At the r2SCAN ΔSCF on r2SCAN+rVV10 geometries level, a surface Cu atom (bonded to 9 Cu, and to I of the adsorbate; level with the adsorbate-free surface's top heavy atom; one of 8 alike) beside reacted InI3 (split into In (on Cu) and 3 × I (on Cu)) on clean Cu(111) (adsorbed at an areal density of 1.14/nm²) (remark: its lab check passed, but had no case like this; other products may be lower) shows a BE(Cu 2p3/2) relative to the Fermi edge with single-line experimental calibration of 932.70 eV, a XPS chemical shift of Cu 2p3/2 from the substrate component of -0.11 eV, a Cu 2p3/2 XPS shift due to initial-state effects, measured from the substrate's own peak of -0.25 eV and a core-hole screening contribution to the Cu 2p3/2 BE shift relative to the substrate signal of 0.14 eV.